According to HSE06, Ge on Al's site next to Si on Al's site in alpha-Al2O3 in R-3c (charge +1, spin 1/2, about C1 symmetry, nucleus: O with 3 Al at 1.84 to 1.94 Å and 1 Ge at 2.14 Å, 2.14 Å from the atom with the most spin) (remark: this charge is never the stable one) has an isotropic part of the ¹⁷O hyperfine tensor of -70.4 MHz, a uniaxial hyperfine constant b of the oxygen-17 nucleus (A∥ = a + 2b) of -12.7 MHz, an electric quadrupole interaction constant eQV_zz/h of O-17 of 2.49 MHz, a η$_{EFG}$ of 0.41, a local spin population from Voronoi analysis of 0.078 electrons and an integrated s spin density inside the atomic PAW sphere of 0.008 electrons.
According to r²SCAN on HSE06 geometries, a Ti–Y defect pair (Ti$_\text{Zr}$–Y$_\text{Zr}$) in m-zirconium(IV) oxide (charge 0, spin 1/2, about C1 symmetry, nucleus: O with 1 Ti at 1.86 Å, 1 Zr at 2.14 Å and 1 Y at 2.47 Å, 2.33 Å from the atom with the most spin) (remark: a lower, rearranged state exists; in a test radical the isotropic part was over 25% off the all-electron value) has an isotropic part of the ¹⁷O hyperfine tensor of -38.9 MHz and a uniaxial hyperfine constant b of the oxygen-17 nucleus (A∥ = a + 2b) of -35.2 MHz.
At the HSE06 level, a N–Sc defect pair (N$_\text{O}$–Sc$_\text{Hf}$) in baddeleyite-type hafnium(IV) oxide (charge +1, spin 1/2, on the O site with 3 Hf at a mean 2.08 Å, about C1 symmetry, nucleus: O with 3 Hf at 2.05 to 2.11 Å, 2.72 Å from the atom with the most spin) shows an isotropic part of the ¹⁷O hyperfine tensor of -9.18 MHz, a uniaxial hyperfine constant b of the oxygen-17 nucleus (A∥ = a + 2b) of -4.81 MHz, an electric quadrupole interaction constant eQV_zz/h of O-17 of -0.93 MHz, a η$_{EFG}$ of 0.40, a local spin population from Voronoi analysis of 0.027 electrons and an integrated s spin density inside the atomic PAW sphere of 0.001 electrons.